We ran DFT-PBEsol on AlN (wurtzite), Ca content 4.17% and Hf content 4.17% of cation sites (fully relaxed, single Al44Ca2Hf2N48 SQS) (remark: not checked against measurements) and found that its a-axis lattice parameter is 3.162 Å and its unit-cell edge c is 5.012 Å.
When polar orthorhombic (Pca21) ZrO2 with Al on 6.25% of the cation sites and W on 3.12% of the cation sites (stress-free, one quasi-random Zr29Al2WO64 cell) is calculated with DFT (LDA) (remark: not checked against measurements), the a-axis lattice parameter is 5.210 Å, the unit-cell parameter b is 4.982 Å and the unit-cell edge c is 5.010 Å.